Calculated properties

| formula | space group | functional | elastic Debye temperature [K] |
|---|---|---|---|
| I$_{6}$In$_{2}$KLa | No. 146 | PBEsol | 69.29 |
| AgPt$_{2}$Sc | No. 139 | PBEsol | 305.0 |
| CaSnSe2 | R-3m | BEEF-vdW | 262.2 |
| VTaCN | P-6m2 | PBEsol | 494.5 |
| Au$_{2}$HfIr | No. 123 | PBEsol | 241.8 |
| In$_{2}$La$_{3}$ | No. 71 | HSE06 | 194.1 |
| Cs2AuI | R3m | PBEsol | 82.80 |
| O$_{9}$Si$_{4}$Sr | No. 5 | PBEsol | 677.6 |